DFT results

Crystal & Space group & Case & Theory & Remark & Result \\
\hline
Y$_5$PdIn$_4$ & P4/mmm & (110) face, 7.4 Å thick layer & HSE06 & doubtful: it includes the strain energy of another functional's geometry & surface energy per unit area 0.98 J/m^2 \\
MoReS2Te2 & P3m1 & Bi substituting for Re (site 1 of 2), 1 in 6 & LDA & - & DOS within ~0.4 eV of E$_F$ 0.421 states/eV per atom \\
Y$_3$Pd$_2$ & P4/mbm & (100) face, 7.7 Å thick layer & optB88-vdW & - & DOS within ~0.2 eV of E$_F$ 1.154 states/eV per atom \\
Ta$_6$Zn$_7$ & R-3m & aluminum incorporated on the zinc sublattice (Al$_{Zn}$) (6-fold site), with 14.3% aluminum & HSE06 & - & DOS within ~0.4 eV of E$_F$ 0.332 states/eV per atom \\